First-principles data

clean (110) surface of InAs, etch step *InCl + Cl2(g) → *InCl-Cl + Cl (on 1 As), where Cl is shared with In (Cl2 splitting its Cl-Cl bond; once the site has reacted with 1 Cl2), 1.57 nm² cell by r2SCAN+rVV10 => length of the In–Cl bond formed in the reaction, in the product geometry 2.51 Å